Computed values

Formula  System  Theory  Remark  Result
clean monoclinic WO$_3$(001)  reaction ZnEt2 → ZnEt* + Et* (dissociative adsorption), in-plane supercell area 1.08 nm²  rev-vdW-DF2//r2SCAN+rVV10  not checked against measurements; crowded by its periodic images  pre-reaction adsorption energy, negative when bound -0.77 eV
unmodified α-MoO$_3$(010) surface  ligand transfer O* + CH3COCl → O-CO(CH3)* + Cl*, which hands Cl to a top Mo atom (originally bonded to 6 O), 1.29 nm² slab cell  RPBE//r2SCAN+rVV10  not checked against measurements; the slab may be too thin  binding energy of the reactant on the surface before reaction (negative if bound) 0.29 eV; reaction energy from the separated reactants to the product 1.58 eV
ZnF$_2$(110)  ligand transfer F* + BBr3 → Br* + BFBr2, which hands Br to a top Zn atom (originally bonded to 5 F), 1.65 nm² slab cell  HSE06-D3(BJ)//r2SCAN+rVV10  not checked against measurements  binding energy of the reactant on the surface before reaction (negative if bound) -1.55 eV; energy of the adsorbed product state with respect to the separated reactants -1.25 eV; reaction energy from the separated reactants to the separated products, in the surface's lowest form found -1.11 eV
a-HfOF$_2$  ligand transfer F* + Sn(acac)2 → acac* + SnF(acac), which hands acac to a top Hf atom (originally bonded to 6 F), 1.39 nm² slab cell  RPBE//r2SCAN+rVV10  not checked against measurements; one site of one small amorphous model  binding energy of the reactant on the surface before reaction (negative if bound) 0.26 eV; reaction energy ΔE = E(separated products) − E(separated reactants) -0.47 eV; energy of the adsorbed product state with respect to the separated reactants -0.16 eV; desorption energy of the gaseous reaction product -0.31 eV
β-ZrF4(100)  ligand transfer F* + TiBr4 → Br* + TiFBr3, which hands Br to a top Zr atom (originally bonded to 6 F), 1.54 nm² cell  HSE06-D3(BJ)//r2SCAN+rVV10  not checked against measurements  binding energy of the reactant on the surface before reaction (negative if bound) -0.94 eV; reaction energy ΔE = E(separated products) − E(separated reactants) 0.06 eV; energy of the adsorbed product state with respect to the separated reactants -0.83 eV; desorption energy of the gaseous reaction product 0.88 eV
bare W(110) surface  reaction AlMe2(OiPr) → AlMe(OiPr)* + Me* (dissociative adsorption), in-plane supercell area 1.13 nm²  rev-vdW-DF2//r2SCAN+rVV10  not checked against measurements  pre-reaction adsorption energy, negative when bound -2.58 eV; reaction energy relative to the separated reactants -2.81 eV; reaction energy at the most stable site found, from separated reactants to product -3.07 eV
LaF$_3$(0001)  ligand transfer F* + AlCl2(CH3) → Cl* + AlFCl(CH3), which hands Cl to a top La atom (originally bonded to 9 F), 1.33 nm² slab cell  RPBE//r2SCAN+rVV10  not checked against measurements  binding energy of the reactant on the surface before reaction (negative if bound) -0.97 eV
Si(111):H  reaction GeH3SiH3(g) + H* → GeH3* + SiH4(g) (exchange with a surface group; the molecule's Ge atom gives one of its own H atoms to the leaving group, and takes the surface's) at a surface Si atom, A$_{cell}$ = 1.15 nm²  HSE06-D3(BJ)//r2SCAN+rVV10 with a ωB97M-V cluster correction  not checked against measurements  reactant E$_{ad}$ (negative for exothermic adsorption) -0.31 eV; reaction energy after byproduct desorption, relative to the separated reactants -0.40 eV; pre-desorption reaction energy E$_{rxn}$ (vs. separated reactants) -0.61 eV; ΔE for desorption of the volatile product 0.22 eV
hydroxylated (111) surface of bixbyite-type Y$_2$O$_3$, bearing 3.1 bridging OH groups per square nanometre  reaction O-H* + Y(MeCp)3 → O-Y(MeCp)2* + MeCpH (first ligand exchange), in-plane supercell area 1.94 nm²  ωB97M-V//r2SCAN+rVV10  not checked against measurements  pre-reaction adsorption energy, negative when bound -1.68 eV; net reaction energy including product desorption, from separated reactants to separated products -0.12 eV; best-site reaction energy including product desorption, from separated reactants to separated products (best of the sites found) -0.98 eV; pre-desorption reaction energy, from separated reactants to adsorbed products -1.11 eV; energy cost of desorbing the gaseous product from the surface 1.00 eV
(2×1) Si$_{0.5}$Ge$_{0.5}$(100) with one chlorine atom chemisorbed on each atom of the surface dimers  etch step (*Ge)(*Si)GeCl2 + H(g) → (*Si)GeHCl2 + *Ge• (H• breaking the Ge-Ge back bond; once the site has reacted with 1 Cl2), at a site with one Ge that starts bonded to Cl at 2.18, Cl at 2.27, Si at 2.44 and Ge at 2.52 Å, whose 2.52 Å bond breaks, 1.22 nm² cell  rev-vdW-DF2//r2SCAN+rVV10  not checked against measurements; includes the strain of a crowded layer; one random arrangement of the alloy  initial-state adsorption energy E$_{ad}$ (negative for binding) -0.07 eV; reaction energy from separated reactants to product at the most favorable site found -1.94 eV
Ge(100)-(2×1):SH,H with one SH and one H per dimer and the SH groups aligned along one side of the row  reaction S-H* + InMe3 → S-InMe2* + CH4 (first ligand exchange), in-plane supercell area 1.28 nm²  HSE06-D3(BJ)//r2SCAN+rVV10  not checked against measurements  pre-reaction adsorption energy, negative when bound -0.81 eV; net reaction energy including product desorption, from separated reactants to separated products -2.19 eV; pre-desorption reaction energy, from separated reactants to adsorbed products -2.39 eV; energy cost of desorbing the gaseous product from the surface 0.20 eV
clean InP(110) slab  etch step CH3Cl(g) → CH3 (on 1 P) + Cl (on 1 In) (CH3Cl breaking its C-Cl bond), 1.47 nm² slab cell  rev-vdW-DF2//r2SCAN+rVV10  not checked against measurements  binding energy of the reactant on the surface before reaction (negative if bound) -0.49 eV; reaction energy from the separated reactants to the product -1.64 eV
hydroxylated rutile SnO2(110), with 4.7 terminal OH and 4.7 bridging OH per nm²  etch step *Sn + *OH + HBr(g) → *Sn-Br + H2O(g) (HBr turning OH into H2O), A$_{cell}$ = 1.29 nm²  r2SCAN+rVV10  not checked against measurements; sensitive to the slab's thickness  initial-state adsorption energy E$_{ad}$ (negative for binding) -0.32 eV; reaction energy ΔE$_r$ (free reactants → free products) -0.49 eV; energy change on forming the adsorbed products from the separated reactants -0.93 eV; energy required to desorb the volatile reaction product 0.43 eV
bare Ag(111)  reaction Ti(NMe2)4 → Ti(NMe2)3* + NMe2* (dissociative adsorption), 1.15 nm² cell  RPBE//r2SCAN+rVV10  not checked against measurements  pre-reaction adsorption energy, negative when bound 1.56 eV; reaction energy relative to the separated reactants 2.49 eV
InAs(001)-β2(2×4), clean  reaction H2(g) → H* + H* (dissociative adsorption) at the two atoms of one dimer (bare As and bare As), for a top dimer in a 2.96 nm² periodic cell  RPBE//r2SCAN+rVV10  not checked against measurements  pre-reaction adsorption energy, negative when bound 0.06 eV; reaction energy relative to the separated reactants 0.89 eV
H-covered InN(000-1) surface  reaction CH3(g) + H* → CH4(g) (abstraction by a radical) at a surface N atom, H adatoms at 0.75 per surface atom, 1.30 nm² cell  RPBE//r2SCAN+rVV10  not checked against measurements  pre-reaction adsorption energy, negative when bound 0.00 eV; net reaction energy including product desorption, from separated reactants to separated products -0.13 eV; pre-desorption reaction energy, from separated reactants to adsorbed products -0.05 eV; energy cost of desorbing the gaseous product from the surface -0.08 eV
α-AlF$_3$(11-20)  ligand transfer F* + SiCl2(CH3)2 → Cl* + SiFCl(CH3)2, which hands Cl to a top Al atom (originally bonded to 5 F), 1.39 nm² slab cell  HSE06-D3(BJ)//r2SCAN+rVV10  not checked against measurements  binding energy of the reactant on the surface before reaction (negative if bound) -1.09 eV; reaction energy ΔE = E(separated products) − E(separated reactants) -0.19 eV; energy of the adsorbed product state with respect to the separated reactants -1.06 eV; desorption energy of the gaseous reaction product 0.87 eV
α-cristobalite SiO$_2$(101) slab with 4.9 single Si–OH groups per square nanometer of surface  reaction O-H* + SiH2(NMe2)2 → O-SiH2(NMe2)* + HNMe2 (first ligand exchange), A$_{cell}$ = 1.63 nm²  RPBE//r2SCAN+rVV10  not checked against measurements  reactant E$_{ad}$ (negative for exothermic adsorption) 0.06 eV; final-state energy with the by-product desorbed, referenced to the isolated reactants (best site found) -0.62 eV
clean (111) facet of Cu$_2$O  etch step *Cu + *OH + HBr(g) → *Cu-Br + H2O(g) (HBr turning OH into H2O; once the site has reacted with 1 HBr), A$_{cell}$ = 1.24 nm²  rev-vdW-DF2//r2SCAN+rVV10  not checked against measurements; the surface is metastable, as it has a lower form  initial-state adsorption energy E$_{ad}$ (negative for binding) -0.79 eV; reaction energy ΔE$_r$ (free reactants → free products) -1.32 eV; energy change on forming the adsorbed products from the separated reactants -1.94 eV; energy required to desorb the volatile reaction product 0.62 eV
bare GaAs(111)B-(2×2)  reaction PH2C(CH3)3(g) → PHC(CH3)3* + H* (dissociative adsorption) at two atoms of one trimer (bare As and bare As), in-plane supercell area 1.66 nm²  r2SCAN+rVV10  not checked against measurements  pre-reaction adsorption energy, negative when bound -0.42 eV; reaction energy relative to the separated reactants -0.02 eV
β-Si3N4(0001) with 6.0 F and 6.0 NH per nm²  ligand transfer F* + In(CH3)3 → CH3* + InF(CH3)2, which hands CH3 to a top Si atom (originally bonded to 3 N and 1 F), 1.50 nm² cell  rev-vdW-DF2//r2SCAN+rVV10  not checked against measurements  binding energy of the reactant on the surface before reaction (negative if bound) -0.46 eV; reaction energy ΔE = E(separated products) − E(separated reactants) 0.30 eV; energy of the adsorbed product state with respect to the separated reactants -0.35 eV; desorption energy of the gaseous reaction product 0.66 eV
4H-SiC(0001), with one OH on each top Si atom  reaction O-H* + Si2Cl6 → O-Si(SiCl3)Cl2* + HCl (first ligand exchange; SiCl3 = trichlorosilyl), 0.98 nm² cell  HSE06-D3(BJ)//r2SCAN+rVV10 with a ωB97M-V cluster correction  not checked against measurements; on the hexagonally stacked one of this polytype's two terraces  reactant E$_{ad}$ (negative for exothermic adsorption) -0.61 eV; reaction energy after byproduct desorption, relative to the separated reactants -0.32 eV; pre-desorption reaction energy E$_{rxn}$ (vs. separated reactants) -0.54 eV; ΔE for desorption of the volatile product 0.21 eV
fluorinated (10-10) facet of wurtzite-phase ZnO carrying 11.9 F per square nanometre  ligand transfer F* + CH3COOH → CH3COO* + HF, which hands CH3COO to a top Zn atom (originally bonded to 4 F and 1 O), 1.34 nm² slab cell  r2SCAN+rVV10  not checked against measurements; the surface is metastable, as it has a lower form  binding energy of the reactant on the surface before reaction (negative if bound) -1.36 eV; reaction energy ΔE = E(separated products) − E(separated reactants) -0.32 eV; energy of the adsorbed product state with respect to the separated reactants -0.91 eV; desorption energy of the gaseous reaction product 0.58 eV; reaction energy from the separated reactants to the separated products, in the surface's lowest form found -0.44 eV
H-covered C(110) diamond  reaction Cl(g) + H* → HCl(g) (abstraction by a radical) at a surface C atom, in-plane supercell area 1.07 nm²  rev-vdW-DF2//r2SCAN+rVV10  not checked against measurements; the surface has already gained unpaired spins  pre-reaction adsorption energy, negative when bound -1.38 eV